Computed values

r²SCAN+SOC predicts that the (101) AgSn₄ surface (P4/nbm, tetragonal) (8.8 Å film) has a work function φ of 4.18 eV.
rVV10 predicts that HfTaTe₆Zr (Cm, monoclinic) has an electronic density of states near the Fermi level (within about 0.4 eV) of 0.492 states/eV per atom and a formation energy referenced to the C2/m phases of Hf₂TaTe₆ and Zr₂TaTe₆ of -0.443 meV/atom.
DFT-r2SCAN predicts that a thin film exposing the (100) face of GaPd₂Y (about 7 Å thick) has a work function φ of 4.33 eV.
r²SCAN-L gives CrRhTi₂ (P4/mmm, tetragonal) an electronic density of states near the Fermi level (within about 0.4 eV) of 0.838 states/eV per atom.
SOGGA predicts that the (001) surface of BaIrAs2 (Cmcm) (4.5 Å film) has a calculated E_g of 0.00 eV.
DFT-r2SCAN predicts that VFe2C (Pna21) (remark: doubtful) has a magnetic moment per atom of 0.86 μB per atom.
DFT-r2SCAN gives Rh₃Ta (P6₃/mmc, hexagonal) an electronic density of states near the Fermi level (within about 0.4 eV) of 0.552 states/eV per atom.
DFT-r2SCAN predicts that the neutral point defect Vac_Rh in Ca₂GeRhSn (C2/m, monoclinic) (30-atom cell, from the pure elements) has a formation enthalpy of 2.16 eV.
optB88-vdW gives ordered Cs₀.₂Rb₀.₈Br (I4/mmm, tetragonal) a calculated E_g of 4.03 eV.
DFT-HSE06 predicts that the point defect Hg_Zn in Ti₃WZn₂ (P4/mmm, tetragonal) (1 in 8) has an energy of substitution of 0.12 eV.
DFT-HSE06 gives a neutral Li-on-S antisite in Li2SO4 (Cmcm) (42-atom cell, from the pure elements) (remark: doubtful: it includes the strain energy of another functional's geometry) a formation enthalpy of 11.26 eV.
PET-OMat-S (machine-learned potential) gives the (0001) facet of heazlewoodite (trinickel disulfide) (7.0 Å film) an E_surf of 1.13 J m⁻².